Simulation summary

Crystal  System  Theory  Remark  ⁷¹Ga quadrupole coupling constant (C_Q) [MHz]
amorphous ternary oxide containing gallium and zinc in a mole ratio of 5 to 1  Ga atom (bonded to 5 O at 1.83 to 1.98 Å), quenched sample no. 4, free of defects  r²SCAN with semicore states  such values missed their lab check; a learned potential made the glass  -7.2
amorphous ternary oxide containing gallium and zinc in a mole ratio of 2 to 1  Ga atom (bonded to 4 O; 3.79 Å from the defect) at an O vacancy (charge 0; the missing O was bonded to 2 Ga and 1 Zn; nearest metals Ga at 1.7 Å, Zn at 1.7 Å, Ga at 2.4 Å, Ga at 3.2 Å and Ga at 3.5 Å)  HSE06 on r²SCAN geometries  such values missed their lab check; a learned potential made the glass  -11.6